Computed values

[r2SCAN] WMo2Al in Fm-3m: magnetization M = 0.00 μ_B/atom
[HSE06] ZrCaLiNaF8 in C2, no. 5: V/N = 12.4 Å³/atom
[HSEsol] Cu2GaAlTe4 in I-4: magnetization M = 0.00 μ_B/atom
[HSE06] Th3GeO8 in I-42m, no. 121: computed VBM–CBM gap = 5.74 eV